[r2SCAN+rVV10] Sn1 Te5 [P2/m, #10]: enthalpy of formation = -0.1 eV per atom
[r2SCAN+rVV10] thallium arsenic selenide (Tl3AsSe3) [R3m, #160]: enthalpy of formation = -0.4 eV per atom
[r²SCAN] In1 Ti1 [P4/mmm, #123]: enthalpy of formation = -0.3 eV per atom
[GGA-PBEsol] Ga1 P1 Pd5 [P4/mmm, #123]: enthalpy of formation = -0.6 eV per atom
[r2SCAN+rVV10] Ba2 Bi2 Cd1 [Cmc21, #36]: enthalpy of formation = -1.0 eV per atom
[r²SCAN] Ti2 W1 [P-3m1, #164]: enthalpy of formation = 0.0 eV per atom
[r2SCAN+rVV10] Sc4O [Cmce]: enthalpy of formation = -1.3 eV per atom
[GGA-PBEsol] Ba2 Li1 Sn6 [P-3m1, #164]: enthalpy of formation = -0.5 eV per atom